| formula | space group | system | theory | frequency below which heat is carried (50%) [cm-1] | frequency below which heat is carried (90%) [cm-1] |
|---|---|---|---|---|---|
| CsTiF4 | P4/nmm | at 300 K | r2SCAN+U | 245 | 385 |
| KSi2N3 | Cmc2_1 | at 600 K | r2SCAN | 119 | 429 |
| CaHI | P4/nmm | at 300 K | r2SCAN+rVV10 | 43 | 87 |
| GeSiON2 | P2_1 | at 300 K | r2SCAN | 76 | 166 |
| WRh3 | P6_3/mmc | at 300 K | r2SCAN | 119 | 195 |
| CuGePS | R3m | at 600 K | r2SCAN | 53 | 117 |
| Cs4SiTe4 | P-43n | at 300 K | r2SCAN+rVV10 | 14 | 34 |
| K2AuP | Cmcm | at 300 K | r2SCAN+rVV10 | 35 | 125 |
| Li2MnSiO4 | Pc | at 300 K | r2SCAN+U | 69 | 126 |
| TaMnCoAl | F-43m | at 600 K | r2SCAN | 77 | 169 |
| MgZnSe2 | I-42d | at 300 K | r2SCAN+rVV10 | 39 | 89 |
| delafossite YCuO2 | R-3m | at 600 K | r2SCAN | 56 | 162 |
| PrAlO3 | R-3c | at 300 K | r2SCAN | 121 | 479 |
| BeCdSn2As4 | I-4 | at 300 K | r2SCAN+rVV10 | 39 | 85 |
| SrSi7P10 | P1 | at 600 K | r2SCAN | 90 | 305 |
| Sn3IrS8 | C2/m | at 300 K | r2SCAN+rVV10 | 49 | 108 |